Crystal & Space group & System & Functional & Remark & Result & observed \\
\hline
Hf2Nb2Fe4Ge3Si4 & Cmm2 & - & DFT-r2SCAN & - & shear modulus G 55 GPa; E 146 GPa & - \\
ScWC & Pmmn & no spin & DFT-r2SCAN & - & ΔH$_{f}$ -0.30 eV per atom & - \\
orthorhombic Zn$_{2}$(CO$_{3}$)S & Pccn, #56 & - & r2SCAN+rVV10 & - & ΔH$_{f}$ -1.36 eV per atom & - \\
Ba2Sr2MnFeTaWO12 & R3 & - & a test of r2SCAN's magnetic order (no splitting calculated) & not an altermagnet & HSE06 mean altermagnetic band splitting 0.000 eV & - \\
orthorhombic CaFeRuO$_{4}$ & Pnma, #62 & - & r2SCAN+U & - & mass density 5.73 g cm⁻³; ΔE vs. competing phases 74 meV atom⁻¹ & - \\
triclinic Na$_{2}$W$_{4}$O$_{13}$ & P$\bar{1}$, #2 & - & DFT-r2SCAN & - & cell volume per atom 14.5 Å3/atom & - \\
NaCa2Ni2O6 & C2/c & - & r2SCAN+U & - & ΔH$_{f}$ -1.89 eV per atom & - \\
rhombohedral LuCuTe$_{2}$ & R$\bar{3}$m, #166 & - & r2SCAN+rVV10 & - & shear modulus G 15 GPa; E 40 GPa & - \\
tetragonal YCrCoSi$_{2}$ & P4/nmm, #129 & - & DFT-r2SCAN & - & cell volume per atom 15.6 Å3/atom & - \\
triclinic Sc$_{2}$ZrTaN$_{5}$ & P$\bar{1}$, #2 & - & DFT-r2SCAN & - & ΔH$_{f}$ -1.79 eV per atom & - \\
monoclinic GeRuO$_{4}$ & P2$_{1}$/c, #14 & - & DFT-HSE06 & - & calculated smallest direct gap 2.45 eV & - \\
BiAlTa$_{6}$ & #210 & (311) surface & DFT-r2SCAN & - & specific surface energy 1.95 J/m^2 & - \\
Ca2SiO4 & Fd-3m & - & DD-r2SCANH & - & difference between the lowest direct and fundamental band gaps (E$_{dir}$ − E$_{g}$) in DD-r2SCANH 0.41 eV & - \\
InI & Cmcm & - & DFT-r2SCAN & - & ΔH$_{f}$ -0.55 eV per atom & formation enthalpy = -116.3 kJ/mol, or -0.6027 eV/atom (298 K) \\
tetragonal Mg$_{2}$HgCdTe$_{4}$ (102) & I$\bar{4}$, #82 & - & r2SCAN+rVV10 & - & specific surface energy 0.39 J/m^2 & - \\
Co2AlGe & P-6m2 & double counting: fixed, bands: pbesol, kelvin: 600 & PBEsol+DMFT at 600 K with a fixed double counting & - & percentage of magnetic-ion-derived states at the poorer edge of the DMFT gap E$_{g}$, reported as 0 if E$_{g}$ is zero or set by a wide band 0.00 % & - \\